Calculated properties

[DFT-r2SCAN] fcc cobalt metal, substitutional Hf atom, with 3.7% hafnium: D(E) averaged from about 0.4 eV below to about 0.4 eV above E_F = 0.754 states/eV per atom, spin polarization near E_F = -64.94 %, total magnetization of the cell = 45.87 μ_B, largest single-site spin moment (m_max) = 1.974 μ_B
[DFT-HSE06] Ir₃Ni(110) surface [Pmmm], 4.4 Å thick film: D(E) averaged from about 0.2 eV below to about 0.2 eV above E_F = 0.996 states/eV per atom
[DFT-r2SCAN] Hf₄TiSSe₉, neutral Hf vacancy defect (site 1 of 4) in a sheet, 30-atom supercell (remark: doubtful: the moment doesn't fit the electron count, so bands are partly filled on this k-mesh): computed largest gap near E_F = 0.513 eV, computed occupied-unoccupied gap = 0.000 eV
[HISS] InAlAsSb(112̄0) surface [R3m], 10.8 Å thick film: VBM depth below vacuum = 5.37 eV
[vdW-DF-cx] La₂Rh₃Co₂B₄ [Fmmm], neutral Rh antisite on the La site, 33-atom supercell: D(E) averaged from about 0.4 eV below to about 0.4 eV above E_F = 0.371 states/eV per atom
[DFT-r2SCAN] LaCu₂BiO₂Te₂ [P4mm], neutral O vacancy defect, 32-atom supercell: mean outward NN displacement Δr around the defect = -0.028 angstrom, maximum atomic displacement in the host lattice = 0.587 angstrom
[DFT-HSE06] HfAuAg [I4mm], neutral H at an interstitial site, 27-atom host supercell, chemical potentials taken from the elemental phases (remark: doubtful: it includes the strain energy of another functional's geometry): defect formation energy = 0.01 eV
[DFT-PBEsol] W₃RhB₃ [Cmcm], neutral B vacancy defect (next to 2 B), 42-atom supercell: D(E) averaged from about 0.4 eV below to about 0.4 eV above E_F = 0.439 states/eV per atom
[DFT-PBEsol] dilithium oxide [Pnma], Pd-for-Li substitution (3-fold site), with 6.25% palladium: total magnetization of the cell = 1 μ_B, largest single-site spin moment (m_max) = 0.631 μ_B
[DFT-PBEsol] KNaZnO₂(110) surface [C2/c], 9.7 Å thick film: computed energy band gap = 1.59 eV
[DFT (LDA)] Si₄C₃Ge [Pmc2₁], neutral Si vacancy defect (next to 3 C), 32-atom supercell: computed largest gap near E_F = 0.492 eV, computed occupied-unoccupied gap = 0.000 eV
[DFT-r2SCAN] Hf₅Te₄ [I4/m]: length of lattice vector a = 10.73 angstrom, length of lattice vector c = 3.786 angstrom
[r2SCANh] SrV4O10 [P-1], Pt substituting for V (site 3 of 4), 1 in 8 (remark: doubtful): computed largest gap near E_F = 1.349 eV
[optB88-vdW] Ir₂CoGe₄, (110)-oriented slab, ~10 Å thick, indexed on the ordered crystal's axes, outermost Ge replaced by Si: D(E) averaged from about 0.2 eV below to about 0.2 eV above E_F = 0.633 states/eV per atom
[DFT-HSE06] Hf2Si [I4/mcm], Cu substituting for Hf, 25% Cu: D(E) averaged from about 0.4 eV below to about 0.4 eV above E_F = 0.554 states/eV per atom
[DFT-r2SCAN] AlBN2 [P3m1], neutral N vacancy (next to 1 B), 36-atom cell: total magnetization of the cell = 1 μ_B, largest single-site spin moment (m_max) = 0.289 μ_B
[HSEsol] InSiTe₃, freestanding sheet: computed energy band gap = 1.42 eV
[r2SCAN+SOC] CaPt₇Bi₂P₂ [I4/mmm], neutral Ca antisite on the Bi site, 24-atom supercell: D(E) averaged from about 0.4 eV below to about 0.4 eV above E_F = 0.346 states/eV per atom
[OFR2] MgCdO2 [Pmmn], (010) surface, 9.0 Å film (remark: doubtful: it includes the strain energy of another functional's geometry): surface energy = 0.79 J/m^2
[DFT-PBEsol] Fe₃Pt₂Ni₃ [Pmmm], neutral Fe antisite on the Ni site (next to 4 Fe, 4 Ni and 4 Pt), 32-atom host supercell, chemical potentials taken from the elemental phases: defect formation energy = 0.10 eV
[DFT-HSE06] Hf₃Ti₂S₄Se₆, neutral S vacancy defect (site 2 of 4) in a sheet, 30-atom supercell: computed largest gap near E_F = 1.075 eV, computed occupied-unoccupied gap = 0.000 eV
[WC] ordered Rb₀.₅Li₀.₅Cl(100) surface [P4/nmm], 7.1 Å thick film (remark: doubtful: it includes the strain energy of another functional's geometry): surface energy = 0.30 J/m^2
[SOGGA] mullite-type Bi₂Al₄O₉: E_f = -2.46 eV/atom
[DFT-r2SCAN] CrGa₃ [P4₂/mnm], neutral Cr vacancy defect, Ga-rich limit, 32-atom supercell: defect formation energy = 1.68 eV